DFT results

r²SCAN gives Ba2InSnO6 [Fm-3m] an interband ε_2 at 3 eV of 0.06 and an interband ε_2 at 5 eV of 0.77. r2SCAN+U predicts that Cr10SrO15 [Cmce] has a minimum chromium–oxygen bond distance d_min of 1.94 Å and a minimum strontium–oxygen bond distance d_min of 2.61 Å.